PBEsol run on V-Ta compound VTa2 in P-3m1, trigonal finished: density of states within about 0.2 eV of the Fermi level = 1.492 states/eV per atom, mean Fermi velocity = 3.239 10⁵ m/s, Drude plasma energy (mean over directions) = 6.539 eV, Drude plasma energy (in the basal plane) = 6.304 eV, Drude plasma energy (along c) = 6.987 eV, resistivity times mean free path, ρλ (mean over directions) = 5.244 10⁻¹⁶ Ω m²
WC run on Zr-Ru-Rh compound Zr2RuRh in Fm-3m, cubic finished: density of states within about 0.2 eV of the Fermi level = 0.772 states/eV per atom, mean Fermi velocity = 3.846 10⁵ m/s
PBEsol run on TiPdTe4 (titanium palladium telluride) in P-3m1, trigonal, lattice fixed to that of PtPdTe4 (remark: doubtful: the average over energy may be far from the value at the Fermi level itself, and can even change the other way) finished: density of states within about 0.2 eV of the Fermi level = 0.625 states/eV per atom
LDA run on La3SnO (lanthanum tin oxide) in Pm-3m, cubic, (001)-plane biaxial strain: -1.6% finished: density of states within about 0.2 eV of the Fermi level = 0.894 states/eV per atom, energy relative to the unstrained cell = 6.670 meV/atom, mean in-plane stress, positive in tension = -2.735 GPa
PBEsol run on Ba-Pt-Zn compound BaPt2Zn2 in I4/mmm, tetragonal, 1 GPa finished: density of states within about 0.2 eV of the Fermi level = 0.379 states/eV per atom
BEEF-vdW run on AgIrCaBaN in Imma, orthorhombic, (001)-plane biaxial strain: +0.5% finished: density of states within about 0.2 eV of the Fermi level = 0.442 states/eV per atom, energy relative to the unstrained cell = 0.635 meV/atom, mean in-plane stress, positive in tension = 0.870 GPa
PBEsol run on C54 TiSi2 finished: density of states within about 0.2 eV of the Fermi level = 0.369 states/eV per atom, Drude plasma energy (mean over directions) = 5.155 eV, resistivity times mean free path, ρλ (mean over directions) = 12.03 10⁻¹⁶ Ω m²; vs experimental value: plasma energy 4.2 eV (optical)
rev-vdW-DF2 run on BaSrNi2Si2 in P4mm, on the lattice of BaCaNi2Si2 finished: density of states within about 0.2 eV of the Fermi level = 0.763 states/eV per atom
optPBE-vdW run on MoNbSSe3 in P3m1, trigonal finished: density of states within about 0.2 eV of the Fermi level = 0.483 states/eV per atom
LDA (VWN) run on VW2N3 (vanadium tungsten nitride) in R32, rhombohedral finished: density of states within about 0.2 eV of the Fermi level = 0.521 states/eV per atom
HSE06 run on LaIn3 in I4/mmm finished: density of states within about 0.2 eV of the Fermi level = 0.605 states/eV per atom, mean Fermi velocity = 6.331 10⁵ m/s
MS0 run on Hf4RhAu in P4/mmm finished: density of states within about 0.2 eV of the Fermi level = 0.521 states/eV per atom
PBEsol run on SrAuIn2Ge (strontium gold indium germanide) in I4mm, tetragonal finished: density of states within about 0.2 eV of the Fermi level = 0.261 states/eV per atom
OFR2 run on TiPtSe4 (titanium platinum selenide) in P-3m1, trigonal finished: density of states within about 0.2 eV of the Fermi level = 0.251 states/eV per atom
WC run on Nb3W4Mo in P4/mmm finished: density of states within about 0.2 eV of the Fermi level = 0.490 states/eV per atom
MS-PBEl run on La2PdCuGe2 (lanthanum palladium copper germanide) in P-6m2, hexagonal, uniaxial strain ε = +0.8% along [1-100] finished: density of states within about 0.2 eV of the Fermi level = 0.554 states/eV per atom
HSE06 run on VRuO4 (vanadium ruthenium oxide) in Cmmm, orthorhombic (remark: doubtful: the cells may be in different spin or electronic states, so their differences needn't come from the stated change) finished: density of states within about 0.2 eV of the Fermi level = 0.314 states/eV per atom
M06-SX run on Ag-La-Zn compound Ag2LaZn3 in P6/mmm, hexagonal finished: density of states within about 0.2 eV of the Fermi level = 0.310 states/eV per atom
r2SCAN+rVV10 run on TiPt5P (titanium platinum phosphide) in P4/mmm, tetragonal, [110], [001] shear strain component = +2.25% finished: density of states within about 0.2 eV of the Fermi level = 0.561 states/eV per atom, energy relative to the unstrained cell = 1.497 meV/atom, shear stress = 1.413 GPa
LDA run on Ni4SiAs3 in P-6m2, hexagonal finished: density of states within about 0.2 eV of the Fermi level = 0.497 states/eV per atom
r2SCAN run on Ta-Ni compound TaNi2 in P6/mmm, hexagonal finished: density of states within about 0.2 eV of the Fermi level = 1.229 states/eV per atom, mean Fermi velocity = 3.489 10⁵ m/s
LDA run on Ta2TiMo3 in P4/mmm finished: density of states within about 0.2 eV of the Fermi level = 1.123 states/eV per atom
PBEsol run on Sm-Zn-In compound Sm2ZnIn in P4/mmm, tetragonal finished: density of states within about 0.2 eV of the Fermi level = 4.428 states/eV per atom, mean Fermi velocity = 0.661 10⁵ m/s, spin polarisation near the Fermi level = 86.12 %, largest spin moment on one atom = 5.686 μB
HSE06+D3(BJ) run on Al2Ge (aluminum germanide) in P-3m1, trigonal finished: density of states within about 0.2 eV of the Fermi level = 0.274 states/eV per atom, mean Fermi velocity = 12.24 10⁵ m/s
HSE06+D3(BJ) run on InH3 (indium hydride) in Immm, orthorhombic finished: density of states within about 0.2 eV of the Fermi level = 0.069 states/eV per atom
SCAN+rVV10 run on Ti2SSe2Te in P3m1, trigonal finished: density of states within about 0.2 eV of the Fermi level = 0.322 states/eV per atom
r2SCAN run on ErPtBi in F-43m finished: density of states within about 0.2 eV of the Fermi level = 2.377 states/eV per atom, mean Fermi velocity = 0.336 10⁵ m/s, spin polarisation near the Fermi level = -96.95 %, largest spin moment on one atom = 2.908 μB
HSE06 run on Zr-Zn-Bi compound ZrZnBi in I4/mmm, tetragonal finished: density of states within about 0.2 eV of the Fermi level = 0.422 states/eV per atom, shear modulus (Hill average) = 38.27 GPa, Young's modulus (Hill average) = 96.93 GPa, elastic constant C11 = 99.30 GPa, elastic constant C12 = 52.53 GPa, elastic constant C13 = 45.43 GPa
HISS run on Ni-Ag-In compound NiAgIn4 in P4/mmm, tetragonal, 6 GPa finished: density of states within about 0.2 eV of the Fermi level = 0.247 states/eV per atom
HSE06 run on TiCu2Pt in P4mm finished: density of states within about 0.2 eV of the Fermi level = 0.535 states/eV per atom, mean Fermi velocity = 4.086 10⁵ m/s
PBEsol run on NiAs-type NbS finished: density of states within about 0.2 eV of the Fermi level = 0.650 states/eV per atom, mean Fermi velocity = 5.462 10⁵ m/s
vdW-DF-cx run on AuSnSb (gold tin antimonide) in P3m1, trigonal, 1.5 GPa finished: density of states within about 0.2 eV of the Fermi level = 0.443 states/eV per atom, mean Fermi velocity = 11.30 10⁵ m/s